Simulation summary

Zn2GeS4 (I-42m, no. 121) by B3LYP (remark: without LO-TO splitting) => highest zone-center phonon 379 cm-1
NaGdGeO4 (Pnma) by r2SCAN meta-GGA => bulk modulus 91 GPa